Computed values

formula	space group	functional	length of lattice vector a [Å]	ρ [g cm⁻³]	mean nearest-neighbour distance [Å]	lab value
L12 MnNi3	Pm-3m	PBE	3.567	8.450	2.522	a = 3.593 Å (L1_2)